Simulation summary

r2SCAN+rVV10 on rescaled PBEsol geometries predicts that atomic hydrogen adsorbed on the (111) surface of Al (Fm-3m) ((332) vicinal, no reconstruction, step B (close-packed, triangular microfacet), 13.1 Å terraces, 1 H/8.5 Å of step) (remark: this method missed its lab check) has a binding energy to the step (from its best terrace site to its best step site, positive if it gathers at steps) of 0.23 eV, a change in the step energy per length (on moving the H from the terrace to the step) of -27 meV/Å, a log10 of the ratio of its best step site's occupancy to its best terrace site's (dilute Boltzmann estimate at 25 °C) of 3.9, a log10 of the ratio of its best step site's occupancy to its best terrace site's (dilute Boltzmann estimate at 200 °C) of 2.4 and a log10 of the ratio of its best step site's occupancy to its best terrace site's (dilute Boltzmann estimate at 400 °C) of 1.7.